We ran DFT-PBEsol on As substituting for Te in InAlCTe (R3m) (14.3% As) and found that its lattice constant a is 3.838 Å, its lattice constant c is 20.30 Å, its mean distance from the doped site to its 3 nearest neighbours is 2.428 Å and its change in volume per atom is -2.349 %.